Compound; Symmetry; Functional; ωp [eV]; √⟨v_F²⟩ [×10⁵ m/s]; Figure of merit ρ0λ [×10⁻¹⁶ Ω m²]; Smallest intraband plasma frequency [eV]; Plasma frequency along the direction where it is highest [eV]; Resistivity × MFP along the best axis [×10⁻¹⁶ Ω m²]
Co2YGeC; No. 63; r²SCAN; 2.90; 3.74; 23.2; 2.85; 2.97; 22.8